DFT results

Compound & Case & Functional & Remark & Result \\
\hline
SiClI on (110)-oriented tetragonal MoSi$_2$ with a mixed Mo/Si terminating layer & - & rev-vdW-DF2 & some starts fell apart, so it may be short-lived & shortest silicon-silicon bond from adsorbate to surface 2.35 Å; nearest surface Mo distance from adsorbate Si 2.50 Å; nearest surface Mo distance from adsorbate I 2.90 Å; length of the Cl–Si bond in the adsorbed state 2.10 Å; length of the Si–I bond in the adsorbed state 2.71 Å \\
SiF$_2$ adsorbed on silicon-terminated C54-TiSi$_2$(111) after deposition of 17.6 at./nm² of silicon & simulation cell of 1.36 nm² in the surface plane & rev-vdW-DF2 & the surface itself rearranges; the layer rearranges into a lower form than its reference; the layer has a lower arrangement that the search missed; the search may have missed a lower arrangement of the layer & shortest silicon-silicon bond from adsorbate to surface 2.38 Å; length of the F–Si bond in the adsorbed state 1.61 Å \\
SiCl$_2$I adspecies on the Si termination of NiSi$_2$(111) & - & rev-vdW-DF2 & - & shortest silicon-silicon bond from adsorbate to surface 2.35 Å; length of the Cl–Si bond in the adsorbed state 2.07 Å; length of the Si–I bond in the adsorbed state 2.48 Å \\
SiCl adsorbed on Rh(211) already carrying 23.4 Si adatoms per square nanometre & simulation cell of 1.07 nm² in the surface plane & rev-vdW-DF2 & the surface itself rearranges; the layer rearranges into a lower form than its reference; an adsorbed state may be short-lived & shortest silicon-silicon bond from adsorbate to surface 2.32 Å; nearest surface Rh distance from adsorbate Si 3.02 Å; length of the Si–Cl bond in the adsorbed state 2.09 Å \\
SiHI$_2$ on Si-terminated tetragonal WSi$_2$(112) & - & rev-vdW-DF2 & some starts fell apart, so it may be short-lived & shortest silicon-silicon bond from adsorbate to surface 2.34 Å; length of the I–Si bond in the adsorbed state 2.48 Å; length of the Si–H bond in the adsorbed state 1.50 Å \\
SiH3 adsorbed on Ni/Si-terminated NiSi(111) precovered with 5.2 CH3 per nm² & 1.16 nm² cell & rev-vdW-DF2 & - & shortest silicon-silicon bond from adsorbate to surface 2.32 Å; nearest surface Ni distance from adsorbate Si 2.34 Å; nearest surface Ni distance from adsorbate H 1.62 Å; r$_{max}$(Si–H), adsorbate-internal bonds 1.61 Å \\
SiHCl2 adsorbed on Si-terminated ZrSi2(021) (axes c < a < b) & - & rev-vdW-DF2 & - & shortest silicon-silicon bond from adsorbate to surface 2.31 Å; nearest surface Zr distance from adsorbate Si 2.98 Å; nearest surface Zr distance from adsorbate H 2.15 Å; length of the Cl–Si bond in the adsorbed state 2.06 Å; length of the Si–H bond in the adsorbed state 1.56 Å \\